Simulation summary

formula	space group	case	functional	remark	result
Be₄IrGa	F4̄3m, cubic	-	PBEsol	without LO-TO splitting	highest zone-center phonon 792 cm⁻¹
ordered AgIn₀.₅Ga₀.₅Se₀.₅Te₁.₅	P1, triclinic	-	HISS+SOC	-	volume 30.6 Å³ per atom
CsSbCl6	R-3	-2.4% biaxial strain in the (0001) plane	RS-DDH	-	computed smallest direct gap 4.853 eV
MgMnCu₄Si₂S₈	Pm, monoclinic	-	AM05+U	-	largest spin moment on one atom 4.513 μB